{"formula": "AlNaSe₂", "sg": "I-42d", "xc": "PBEsol", "c33 [GPa]": 24.13, "c44 [GPa]": 17.21, "highest zone-center phonon frequency of the computed cell [cm⁻¹]": 378.1, "VRH Poisson's ratio": 0.357, "polycrystalline P-wave velocity [km s⁻¹]": 3.532, "polycrystalline transverse sound velocity [km s⁻¹]": 1.667}
{"formula": "Ni₂Ir", "sg": "I4/mmm", "xc": "PBEsol", "c33 [GPa]": 314.5, "c44 [GPa]": 180.6, "VRH Poisson's ratio": 0.300}
{"formula": "In₂Rh₃S₂", "sg": "R-3m", "xc": "PBEsol", "c33 [GPa]": 180.2, "c44 [GPa]": 44.94, "VRH Poisson's ratio": 0.291, "polycrystalline P-wave velocity [km s⁻¹]": 4.829, "polycrystalline transverse sound velocity [km s⁻¹]": 2.621, "Debye temperature (elastic) [K]": 336.0}
{"formula": "In4GaAsSb4", "sg": "R3m", "xc": "PBEsol", "c33 [GPa]": 87.69, "c44 [GPa]": 20.33, "VRH Poisson's ratio": 0.290, "hardness (Vickers, empirical estimate) [GPa]": 3.395, "polycrystalline P-wave velocity [km s⁻¹]": 3.673, "polycrystalline transverse sound velocity [km s⁻¹]": 1.996}
{"formula": "ordered Cd₀.₇₅Hg₀.₂₅S₀.₅Se₀.₅", "sg": "R3m", "xc": "PBEsol", "c33 [GPa]": 88.28, "c44 [GPa]": 13.57, "VRH Poisson's ratio": 0.369, "polycrystalline P-wave velocity [km s⁻¹]": 3.607, "polycrystalline transverse sound velocity [km s⁻¹]": 1.643, "Debye temperature (elastic) [K]": 184.8}
{"formula": "HgB2SnO6", "sg": "R-3", "xc": "r2SCAN", "c33 [GPa]": 146.1, "c44 [GPa]": 23.67, "VRH Poisson's ratio": 0.367, "polycrystalline P-wave velocity [km s⁻¹]": 5.543, "polycrystalline transverse sound velocity [km s⁻¹]": 2.542, "Debye temperature (elastic) [K]": 382.2}
{"formula": "PtNiF2", "sg": "R-3m", "xc": "PBEsol", "c33 [GPa]": 5.75, "c44 [GPa]": -0.12, "largest local magnetic moment (spin contribution) [μ_B]": 1.618}
{"formula": "GaNi₄Zr₂Sb", "sg": "P-3m1", "xc": "PBEsol", "c33 [GPa]": 245.2, "c44 [GPa]": 72.68, "VRH Poisson's ratio": 0.309, "polycrystalline P-wave velocity [km s⁻¹]": 5.566, "polycrystalline transverse sound velocity [km s⁻¹]": 2.926, "Debye temperature (elastic) [K]": 396.3}
{"formula": "ordered W₀.₇₅Mo₀.₂₅C", "sg": "P-6m2", "xc": "PBEsol", "c33 [GPa]": 962.2, "c44 [GPa]": 308.7, "VRH Poisson's ratio": 0.210, "polycrystalline P-wave velocity [km s⁻¹]": 7.460, "polycrystalline transverse sound velocity [km s⁻¹]": 4.518, "Debye temperature (elastic) [K]": 684.3}
{"formula": "Sn₄S₅", "sg": "I4/m", "xc": "PBEsol", "c33 [GPa]": 116.5, "c44 [GPa]": 13.99, "VRH Poisson's ratio": 0.322, "polycrystalline P-wave velocity [km s⁻¹]": 4.078, "polycrystalline transverse sound velocity [km s⁻¹]": 2.090, "Debye temperature (elastic) [K]": 242.3}
{"formula": "Zr2SiGeO8", "sg": "I-4m2", "xc": "PBEsol", "c33 [GPa]": 447.0, "c44 [GPa]": 91.33, "VRH Poisson's ratio": 0.310, "polycrystalline P-wave velocity [km s⁻¹]": 8.174, "polycrystalline transverse sound velocity [km s⁻¹]": 4.285, "Debye temperature (elastic) [K]": 635.2}
{"formula": "HfCs₂Br₄ClI", "sg": "I4mm", "xc": "r2SCAN", "c33 [GPa]": 16.40, "c44 [GPa]": 7.65, "E_mix (ref. Cs₂HfBr₅I and Cs₂HfCl₅I, both I4mm) [meV atom⁻¹]": 1.847, "VRH Poisson's ratio": 0.262, "polycrystalline P-wave velocity [km s⁻¹]": 2.040, "polycrystalline transverse sound velocity [km s⁻¹]": 1.159}
{"formula": "Nb2BAs", "sg": "P63/mmc", "xc": "PBEsol", "c33 [GPa]": 366.9, "c44 [GPa]": 199.0, "VRH Poisson's ratio": 0.237, "polycrystalline P-wave velocity [km s⁻¹]": 6.991, "polycrystalline transverse sound velocity [km s⁻¹]": 4.106, "Debye temperature (elastic) [K]": 555.0}
{"formula": "PtNi2Cu3", "sg": "P-6m2", "xc": "PBEsol", "c33 [GPa]": 341.3, "c44 [GPa]": 52.07, "VRH Poisson's ratio": 0.330, "polycrystalline P-wave velocity [km s⁻¹]": 5.161, "polycrystalline transverse sound velocity [km s⁻¹]": 2.598, "Debye temperature (elastic) [K]": 380.1}
{"formula": "Al₃CuY₃Si₂", "sg": "P-62m", "xc": "PBEsol", "c33 [GPa]": 176.9, "c44 [GPa]": 91.39, "VRH Poisson's ratio": 0.224, "polycrystalline P-wave velocity [km s⁻¹]": 6.256, "polycrystalline transverse sound velocity [km s⁻¹]": 3.731, "Debye temperature (elastic) [K]": 463.3}
{"formula": "AlZr₂Sc", "sg": "P4/mmm", "xc": "HSE06", "c33 [GPa]": 133.2, "c44 [GPa]": 62.38, "VRH Poisson's ratio": 0.287}
{"formula": "Ag4Cu3Al", "sg": "R3m", "xc": "PBEsol", "c33 [GPa]": 211.6, "c44 [GPa]": 35.99, "VRH Poisson's ratio": 0.352, "polycrystalline P-wave velocity [km s⁻¹]": 4.477, "polycrystalline transverse sound velocity [km s⁻¹]": 2.141, "Debye temperature (elastic) [K]": 293.0}
{"formula": "GaFe₄Hf₅", "sg": "P4/mmm", "xc": "PBEsol", "c33 [GPa]": 222.9, "c44 [GPa]": 64.79, "largest local magnetic moment (spin contribution) [μ_B]": 0.675, "VRH Poisson's ratio": 0.331, "polycrystalline P-wave velocity [km s⁻¹]": 4.448, "polycrystalline transverse sound velocity [km s⁻¹]": 2.236}
{"formula": "GaRhO₄", "sg": "I4₁md", "xc": "PBEsol", "c33 [GPa]": 436.5, "c44 [GPa]": 100.1, "VRH Poisson's ratio": 0.332, "polycrystalline P-wave velocity [km s⁻¹]": 7.278, "polycrystalline transverse sound velocity [km s⁻¹]": 3.652, "Debye temperature (elastic) [K]": 563.1}
{"formula": "Ga₂ScLa", "sg": "P4/mmm", "xc": "PBEsol", "c33 [GPa]": 117.6, "c44 [GPa]": 56.30, "VRH Poisson's ratio": 0.284}
{"formula": "GeC", "sg": "P4₂/mnm", "xc": "PBEsol", "c33 [GPa]": 425.5, "c44 [GPa]": 123.4, "VRH Poisson's ratio": 0.212, "hardness (Vickers, empirical estimate) [GPa]": 18.50, "polycrystalline P-wave velocity [km s⁻¹]": 7.713, "polycrystalline transverse sound velocity [km s⁻¹]": 4.664}
{"formula": "Co₄RuSi₅", "sg": "P4/mmm", "xc": "PBEsol", "c33 [GPa]": 407.4, "c44 [GPa]": 69.96, "VRH Poisson's ratio": 0.367, "polycrystalline P-wave velocity [km s⁻¹]": 6.812, "polycrystalline transverse sound velocity [km s⁻¹]": 3.126, "Debye temperature (elastic) [K]": 474.4}
{"formula": "Pd₄SrSi₂", "sg": "P4₂/mnm", "xc": "PBEsol", "c33 [GPa]": 211.1, "c44 [GPa]": 72.46, "VRH Poisson's ratio": 0.325, "polycrystalline P-wave velocity [km s⁻¹]": 5.136, "polycrystalline transverse sound velocity [km s⁻¹]": 2.615, "Debye temperature (elastic) [K]": 342.3}
{"formula": "NbRhPtPd", "sg": "I-4m2", "xc": "PBEsol", "c33 [GPa]": 384.4, "c44 [GPa]": 147.9, "VRH Poisson's ratio": 0.308}
{"formula": "AuPtRh₂Mg₄", "sg": "R-3m", "xc": "PBEsol", "c33 [GPa]": 235.1, "c44 [GPa]": 55.10, "VRH Poisson's ratio": 0.284, "polycrystalline P-wave velocity [km s⁻¹]": 4.678, "polycrystalline transverse sound velocity [km s⁻¹]": 2.571, "Debye temperature (elastic) [K]": 344.5}
{"formula": "NbTa₄Te₄", "sg": "I4/m", "xc": "PBEsol", "c33 [GPa]": 113.2, "c44 [GPa]": 65.88, "highest zone-center phonon frequency of the computed cell [cm⁻¹]": 223.7, "VRH Poisson's ratio": 0.322, "polycrystalline P-wave velocity [km s⁻¹]": 3.659, "polycrystalline transverse sound velocity [km s⁻¹]": 1.874}
{"formula": "Sc₂MgB₆", "sg": "P6/mmm", "xc": "r2SCAN", "c33 [GPa]": 386.1, "c44 [GPa]": 148.4, "VRH Poisson's ratio": 0.123, "polycrystalline P-wave velocity [km s⁻¹]": 11.30, "polycrystalline transverse sound velocity [km s⁻¹]": 7.408, "Debye temperature (elastic) [K]": 1126}
{"formula": "Ag₄Pd₂Ba", "sg": "I4/mmm", "xc": "PBEsol", "c33 [GPa]": 167.1, "c44 [GPa]": 28.94, "VRH Poisson's ratio": 0.360}
{"formula": "CdBeSi₂P₄", "sg": "I-4", "xc": "r2SCAN", "c33 [GPa]": 145.3, "c44 [GPa]": 71.50, "VRH Poisson's ratio": 0.243, "polycrystalline P-wave velocity [km s⁻¹]": 7.073, "polycrystalline transverse sound velocity [km s⁻¹]": 4.120, "Debye temperature (elastic) [K]": 511.0}
{"formula": "ZnSnTe₂", "sg": "P6₃mc", "xc": "rVV10", "c33 [GPa]": 35.48, "c44 [GPa]": 5.12, "VRH Poisson's ratio": 0.312}
{"formula": "Ir₈W", "sg": "I4/mmm", "xc": "PBEsol", "c33 [GPa]": 622.7, "c44 [GPa]": 284.8, "VRH Poisson's ratio": 0.242, "polycrystalline P-wave velocity [km s⁻¹]": 5.575, "polycrystalline transverse sound velocity [km s⁻¹]": 3.252, "Debye temperature (elastic) [K]": 443.6}
{"formula": "AgRuTi₄", "sg": "P4/mmm", "xc": "PBEsol", "c33 [GPa]": 186.4, "c44 [GPa]": 87.25, "VRH Poisson's ratio": 0.283, "polycrystalline P-wave velocity [km s⁻¹]": 5.913, "polycrystalline transverse sound velocity [km s⁻¹]": 3.251, "Debye temperature (elastic) [K]": 430.1}